Calculated properties

Within PBE+U, Gd9 Mo1 P1 W3 (P6₃/mmc) is found to have a magnetic moment of 4.96 μB per atom.

La2 Mn1 O6 Ti1 (P4/mmm) was studied in PBE, where its magnetic moment equals 0.29 μB per atom.

Within PBEsol, Mn3 Ta1 Zn4 (Cmmm) (-1.5% (100) biaxial strain) is found to have a magnetic moment of 0.96 μB per atom.

Within PBEsol, Al2 Fe1 La1 O6 (I-42m) (remark: not the ground state) is found to have a magnetic moment of 0.50 μB per atom.